DFT results

r2SCAN+rVV10 predicts that a shorted capacitor of wurtzite AlN (0001) between Cr(110) electrodes (8 cation planes thick, bcc Cr strained to fit the film, abrupt single-domain model, at the interface that the polarization points toward) (remark: not checked against measurements) has a surface density of contacts between the film's Al and the electrode's Cr of 26.0 per nm², a shortest contact distance between film Al and electrode Cr atoms of 2.63 Å and an average contact length d_avg from aluminum in the film to chromium in the electrode of 2.83 Å.